First-principles data

Formula  Space group  System  Functional  Substitution energy [eV]
enargite-type Cu₃SbS₄  -  In incorporated on the Cu sublattice (site 2 of 2), 1 in 12  DFT (PBEsol)  -0.26
TaRu6Al5  C2/m  Au substituting for Ru (next to 7 Al, 6 Ru and 1 Ta), 1 in 18  r2SCAN meta-GGA  -0.01
TaNb4Si3  C2/c  Ga substituting for Si (next to 8 Nb and 2 Si), 1 in 12  DFT (PBEsol)  0.93
SrAuSi  P-6m2  Cd substituting for Au, 1 in 8  r²SCAN+SOC  1.06